Crystal; Space group; System; Theory; Remark; Result
Zn3O9S2; P2_1/m; -; DFT-r2SCAN; -; "ΔE_hull 6 meV per atom; energy of cohesion 4.13 eV/atom; theoretical density 3.89 g/cm3"
Ag2VO6P; C2/m; CB electrons; HSE06+SOC; -; "largest ratio of power factor to scattering time at room temperature 14 ×10¹⁰ W/(m K² s); largest ratio of power factor to scattering time at 600 K 19 ×10¹⁰ W/(m K² s); largest ratio of power factor to scattering time at 900 K 20 ×10¹⁰ W/(m K² s)"
ZnCdSeS; P3m1; -; DFT-r2SCAN; -; "position of the strongest Raman peak 162 1/cm; area % of the strongest Raman peak 77; scattering efficiency of the strongest Raman line 420 ×10⁻⁹ per cm per sr; Raman efficiency summed over all modes 550 ×10⁻⁹ per cm per sr; average electronic permittivity εel 6.01"
β-Zr2O9P2; -; for T = 300 K; DFT-r2SCAN; -; "cubic anharmonic force as a percentage of the harmonic force at classical thermal displacements 12; percent of heat-carrying phonon scattering due to four-phonon processes 18; off-diagonal contribution to lattice thermal conductivity in percent 11"
LiGaSiO4; R3; -; DFT-HSE06; -; "high-frequency dielectric constant ε∞ 2.60; refractive index n 1.61; birefringence 0.020; R (below Eg) 0.055; αel 6.76 Å³ per formula unit"
ZnCdMg2O4; I-42m; -; DFT-r2SCAN; -; specific heat cv at 298 K 0.533 J g⁻¹ K⁻¹
ZrRu2Si; Fm-3m; -; DFT-r2SCAN; without LO-TO splitting; highest optical phonon frequency at Γ 261 1/cm
SrMnSn; P4/nmm; at 600 K; DFT-r2SCAN; -; "a-axis lattice thermal conductivity 2.2 W m⁻¹ K⁻¹; κL along b 2.2 W m⁻¹ K⁻¹; c-axis phonon thermal conductivity kph 1.2 W m⁻¹ K⁻¹"
Li5TaO5; C2/c; electrons; r2SCAN+SOC; -; "Seebeck coefficient (1e+18 cm⁻³ doping, 900 K) -606 μV/K; Seebeck coefficient (1e+19 cm⁻³ doping, 900 K) -408 μV/K; Seebeck coefficient (1e+20 cm⁻³ doping, 900 K) -218 μV/K; Seebeck coefficient (1e+21 cm⁻³ doping, 900 K) -74 μV/K"
AgRbSe4; P2_12_12_1; for T = 300 K; r2SCAN+rVV10; -; "lattice thermal conductivity along the a axis within a single 100 nm grain 0.46 W m⁻¹ K⁻¹; κL ∥ b (within one 100 nm grain) 0.29 W m⁻¹ K⁻¹; c-axis lattice thermal conductivity of a single 100 nm grain 0.30 W m⁻¹ K⁻¹"
InCa3P3; Pnma; -; HSE06+SOC; -; intrinsic carrier density at 900 K 1.9e+15 cm⁻³
MnCu2F8; I-42m; -; r2SCAN+U; -; "closest Cu–F contact distance 1.90 angstrom; closest Mn–F contact distance 1.93 angstrom"
ZnBa2PN; P2_1/m; -; r2SCAN+rVV10; -; "square root of the a-axis mean-square displacement of P at 298 K 0.102 angstrom; √⟨u_b²⟩ of P at 298 K 0.086 angstrom; r.m.s. amplitude of thermal vibration of P along the c-axis at T = 298 K 0.120 angstrom; square root of the a-axis mean-square displacement of N at 298 K 0.099 angstrom; √⟨u_b²⟩ of N at 298 K 0.108 angstrom; r.m.s. amplitude of thermal vibration of N along the c-axis at T = 298 K 0.124 angstrom"
cubic spinel In2ZnS4; -; for T = 600 K; DFT-r2SCAN; -; "50% thermal conductivity accumulation frequency at 100 nm grain size 49 1/cm; 90% thermal conductivity accumulation frequency at 100 nm grain size 119 1/cm"
Mg2K2Si2O7; P-31m; for T = 300 K; DFT-r2SCAN; -; "median free path ℓ of the phonons that carry heat 21 nm; κ-weighted median phonon speed 4.2 km s⁻¹; median τ of heat-carrying phonons 4.9 ps"
Ti3LiS6; P-3m1; -; r2SCAN+rVV10; -; "Li-projected mean phonon frequency 284 1/cm; Ti-projected mean phonon frequency 196 1/cm; S-projected mean phonon frequency 258 1/cm"